DFT results

[HSE06 hybrid DFT] Er₃PrNa₄S₈ (R3̄m) (remark: 4f levels left out): computed band gap = 3.2 eV
[r2SCAN meta-GGA] W₃TaTi (Cm): computed band gap = 0.0 eV
[HSE06 hybrid DFT] CsScGeSe3 (P21/m): computed band gap = 1.5 eV
[r2SCAN meta-GGA] SnFeHf (P6̄2m): computed band gap = 0.0 eV
[r2SCAN meta-GGA] Ru₅CoZr₂B₂ (P4/mbm): computed band gap = 0.0 eV
[HSE06 hybrid DFT] PaCeBa₂P₄ (P2/m): computed band gap = 0.5 eV
[HSE06 hybrid DFT] Cd₄CsAs₃ (P4/mmm): computed band gap = 0.8 eV
[HSE06 hybrid DFT] C₁₇H₁₅BrO₂ (P2₁): computed band gap = 2.7 eV